Simulation summary

- O vacancy near the interface of an amorphous HfO2 layer on a WS2 monolayer, 3-coordinated site (all Hf) in amorphous HfO2, 6.1 Å away from interface 1: HISS (remark: one site in one model; shallow levels aren't counted; includes a wider rearrangement of the stack; a lower structure may be missing) equilibrium defect charge for any Fermi-level position within the band gap of monolayer WS2 2 e